{"formula": "orthorhombic CaMgPSbSr", "sg": "Cmc21, orthorhombic", "xc": "r2SCAN+rVV10", "highest phonon frequency [cm-1]": 346, "highest longitudinal phonon frequency at gamma [cm-1]": 346, "mean phonon frequency [cm-1]": 168, "Debye temperature of the mean phonon frequency [K]": 323, "widest phonon gap [cm-1]": 0, "zero point energy [meV/atom]": 31.3}